Calculated properties

β-Ga₂O₃ [C2/m], -2.4% biaxial strain in the (100) plane by DFT (PBEsol) → strain energy E_s 9.320 meV per atom, average in-plane normal stress (+ tensile, − compressive) -5.983 GPa